Computed values

We ran r²SCAN on MgSbAs (Pna2<sub>1</sub>) (remark: doubtful) and found that its static dielectric constant is 10.5.
We ran r²SCAN on CaPdO<sub>3</sub> (P6<sub>3</sub>22) and found that its static dielectric constant is 10.2.